First-principles data

Calculations on N(CH3)2(ads) → CH3NCH2(ads) + H(ads) on CoSi(100) with mixed Co/Si termination with optB88-vdW//rev-vdW-DF2 (remark: the same calculation in rev-vdW-DF2 missed its lab check) yield an activation energy from the adsorbed reactant of 0.90 eV.
Calculations on the decomposition of surface-bound CH3O to surface-bound HCHO and hydrogen adatom on Ir(111) with optB88-vdW//rev-vdW-DF2 (remark: the same calculation in rev-vdW-DF2 missed its lab check) yield an activation energy from the adsorbed reactant of 0.33 eV.